Calculated properties

When the gas-phase dissociative ionization e⁻ + Hf(MeCp)(NMe2)3 → Hf(MeCp)(NMe2)2 + NMe2⁺ + 2 e⁻ is calculated with ωB97M-V//ωB97X-D3(BJ) (remark: not checked against measurements; a ground state's spin is unsure; the ion is taken intact, though it has a lower isomer), the thermochemical threshold at 0 K is 12.75 eV.
We ran DFT (r2SCAN) on an In atom (bonded to 5 O; to 6 O without the defect; 2.48 Å from the defect) at an O vacancy holding two H (charge 0; as two H on metals; the missing O was bonded to 3 In and 1 Zn; nearest metals In at 2.1 Å, Zn at 2.3 Å, In at 2.5 Å, In at 2.6 Å and Zn at 3.4 Å) in a-InGaZnO (In:Ga:Zn = 1:1:2) (remark: not checked against measurements; a learned potential made the glass; includes a lasting rearrangement of the glass; with the core hole its sign may differ) and found that its In 1s BE shift (initial state only) vs. mean In BE of the defect-free film is 0.21 eV and its initial-state In 1s core-level binding energy shift relative to the same atom in the defect-free structure is -0.02 eV.
When an O atom (bonded to 2 In and 1 Zn; 3.04 Å from the defect) (the higher in coupling of 2 such) at an O vacancy holding one H (charge +1; as H on metal; the missing O was bonded to 3 In and 1 Zn; nearest metals In at 1.8 Å, In at 2.5 Å, In at 2.8 Å, In at 2.9 Å and Zn at 3.0 Å) in low-density amorphous InGaZnO$_4$ (5.53 g/cm³) is calculated with DFT (r2SCAN) (remark: such values missed their lab check; a learned potential made the glass), the ¹⁷O NMR quadrupolar coupling parameter C_Q is 5.85 MHz and the η$_Q$ is 0.40.
When an O vacancy near the interface of amorphous HfO2 on amorphous In2O3 (1.6 Å into the amorphous In2O3 from interface 2, total charge +1, reaction: H in the O vacancy → the vacancy + H on a nearby anion) is calculated with r2SCAN + transition-state theory with a kT/h prefactor (remark: one path at one site in one model; may include a change elsewhere in the stack; the products have a lower arrangement; not checked against measurements), the log10 of the ZPE-corrected reverse rate constant in s⁻¹ at 125 °C is 7.5 and the log10 of the ZPE-corrected reverse rate constant in s⁻¹ at 400 °C is 9.9.